Formula  Space group  Case  Theory  Remark  Result
L21 MnNi2In  -  neutral manganese-site vacancy, 32-atom cell  DFT (PBE)  -  N(E) within ~0.4 eV of EF 0.706 states/eV per atom; spin polarization near EF -28.49 %; M_tot per cell 30.54 μ_B; max. atomic spin moment ms 3.599 μ_B
Ca3Hf3Sn2C2  P-4m2  Ta substituting for Hf (site 1 of 2), 8.33% Ta  DFT (PBEsol)  -  N(E) within ~0.4 eV of EF 0.478 states/eV per atom
intermetallic HfTi2  P-3m1, trigonal  neutral titanium-site vacancy (next to 3 Hf and 9 Ti), 24-atom cell  DFT (PBEsol)  doubtful: the average over energy may be far from the value at the Fermi level itself, and can even change the other way  N(E) within ~0.4 eV of EF 1.183 states/eV per atom
MgSiTe3  R3m, rhombohedral  germanium at the silicon position, 1 in 7  DFT-LDA  -  N(E) within ~0.4 eV of EF 0.546 states/eV per atom
intermetallic NbW4  I4/mmm, tetragonal  -  DFT (PBEsol)  -  N(E) within ~0.4 eV of EF 0.412 states/eV per atom
intermetallic TiWAl4  Fdd2, orthorhombic  -  DFT (PBEsol)  -  N(E) within ~0.4 eV of EF 0.595 states/eV per atom
V2TaTiC4 (vanadium tantalum titanium carbide)  P2/c, monoclinic  chromium at the vanadium position (site 2 of 2), 25% Cr  DFT-LDA  -  N(E) within ~0.4 eV of EF 0.469 states/eV per atom; M_tot per cell 0.001 μ_B; max. atomic spin moment ms 0.001 μ_B
Si4GeC3  P-43m, cubic  -  DFT-LDA  doubtful  N(E) within ~0.4 eV of EF 0.102 states/eV per atom
MnFeCo2  P4/mmm  -  DFT (PBE)  -  N(E) within ~0.4 eV of EF 0.626 states/eV per atom; spin polarization near EF 25.26 %; max. atomic spin moment ms 2.899 μ_B
Hf2TiSe6 (hafnium titanium selenide)  P-3m1, trigonal  -  DFT-LDA  doubtful  N(E) within ~0.4 eV of EF 0.221 states/eV per atom
V2AlC MAX phase  P63/mmc  -  DFT (r2SCAN)  -  N(E) within ~0.4 eV of EF 0.532 states/eV per atom
CSi3  R-3m  P substituting for C, 1 in 8  rSCAN  -  N(E) within ~0.4 eV of EF 0.143 states/eV per atom
Li2Si (lithium silicide)  R-3m, rhombohedral  -  revPBE+D3(BJ)  -  N(E) within ~0.4 eV of EF 0.176 states/eV per atom
HfTiSi4 (hafnium titanium silicide)  F222, orthorhombic  tantalum at the hafnium position, 1 in 6  DFT (PBEsol)  -  N(E) within ~0.4 eV of EF 0.330 states/eV per atom
intermetallic TiTaAl6  P4/mmm, tetragonal  -  DFT (PBEsol)  -  N(E) within ~0.4 eV of EF 0.312 states/eV per atom
Al  -  neutral carbon interstitial, 36-atom cell  DFT-LDA  -  N(E) within ~0.4 eV of EF 0.408 states/eV per atom
HfNi2Si2  I4/mmm  Sc substituting for Hf, 1 in 5  DFT (PBE)  -  N(E) within ~0.4 eV of EF 0.552 states/eV per atom
MnNiCo2Pd12  I4/mmm  -  DFT (r2SCAN)  -  N(E) within ~0.4 eV of EF 0.932 states/eV per atom; spin polarization near EF -44.84 %; max. atomic spin moment ms 4.065 μ_B
intermetallic Pt3In7  Im-3m, cubic  neutral indium-site vacancy (7-fold site), 40-atom cell  MS2  -  N(E) within ~0.4 eV of EF 0.310 states/eV per atom
Nb6AlSb (niobium aluminum antimonide)  Pm-3, cubic  neutral aluminum-site vacancy, 32-atom cell  DFT (PBE)  -  N(E) within ~0.4 eV of EF 1.140 states/eV per atom
Ti2C  Fd-3m  B substituting for C, 25% B  DFT-LDA  -  N(E) within ~0.4 eV of EF 0.583 states/eV per atom
Sn2SiGe3  P3m1  neutral Sn vacancy (site 2 of 2), 24-atom cell  rev-vdW-DF2  -  N(E) within ~0.4 eV of EF 0.284 states/eV per atom
Hf2CN  P4/mmm, tetragonal  neutral nitrogen antisite on the carbon site, 32-atom cell  DFT (PBE)  -  N(E) within ~0.4 eV of EF 0.231 states/eV per atom
NbMoSe4 (niobium molybdenum selenide)  P-3m1, trigonal  -  PBE+D3(BJ)  doubtful  N(E) within ~0.4 eV of EF 0.385 states/eV per atom